Calculated properties

AlMg$_3$Pd [Pmmn, no. 59] / HISS+SOC / DOS within ~0.4 eV of E$_F$ 0.304 states/eV per atom